Simulation summary

CuInSi₂As₄ (I4̄); r2SCAN+rVV10; highest hole effective mass in any crystal direction: 0.47 m_0; VB1–VB2 splitting at the VBM: 0.14 eV; smallest vertical gap to the next band up among states near the conduction band edge: 0.13 eV; closest approach in energy of the top valence band to the next lower band around the VBM: 0.07 eV; average effective mass of the heavier carrier: 0.41 m_0; contrast in directionality between electrons and holes: 2.1
magnesium indium nitride Mg₃InN (Pm3̄m); DFT-r2SCAN; ρ_calc: 4.04 g/cc; energy above the lowest-energy combination of other phases: 99 meV/atom; crystal binding energy relative to isolated atoms: 2.89 eV atom⁻¹; D(EF): 0.26 per eV per atom
RbYSe2 (R-3m); G0W0 from r2SCAN (with r2SCAN's spin-orbit coupling added); calculated min. direct gap (G0W0, incl. SOC): 4.25 eV; calculated minimum direct gap minus fundamental gap from G0W0 with spin-orbit coupling: 0.84 eV
K2TiOF4 (P4/mmm); DFT-r2SCAN; E_form: -3.36 eV atom⁻¹